DFT results

formula, case, method, remark, binding energy offset of the aluminum 2p3/2 photoemission peak from the substrate's own peak [eV]
"hydroxylated α-Al2O3(0001), with 15.3 bridging OH per nm²", "Al atom (bonded to Cl, and to O of the surface) of intact adsorbed AlCl, coverage 0.73 per nm²", HSE06 ΔSCF on r2SCAN+rVV10 geometries, "its lab check passed, but had no case like this; partly dissociated, with a bond stretched by over 18%", 0.16